DFT results

- ordered In₀.₆Al₀.₄P₀.₂As₀.₈ (Cm): DFT-LDA calculated widest gap near the Fermi level 0.312 eV, calculated gap between filled and empty levels 0.312 eV